[PET-OMat-S (machine-learned potential)] tetragonal Sr2La6LiMg3 (I4mm): cell volume per atom = 35.8 Å^3/atom
[MACE-MPA-0 (machine-learned potential)] tetragonal Ta2VCr (P4/mmm): cell volume per atom = 15.4 Å^3/atom